Calculations on GaZnMg5 in P4/mmm with r²SCAN yield a stiffness matrix element C11 of 69.6 GPa, a stiffness matrix element C12 of 28.3 GPa, a stiffness matrix element C13 of 35.3 GPa, a stiffness matrix element C33 of 58.8 GPa, a stiffness matrix element C44 of 26.5 GPa and a stiffness matrix element C66 of 27.0 GPa.
Calculations on AlScBi2O6 in P21/c with r²SCAN yield an electron DOS mass mde of 0.79 m₀, an electron effective density of states (Nc) at room temperature of 1.8e+19 cm^-3, an energy difference between the first and second conduction bands of 0.06 eV, a hole mass of 1.3 m₀, a mh* (DOS) of 2.2 m₀ and a 300 K effective density of valence-band states NV of 8.3e+19 cm^-3.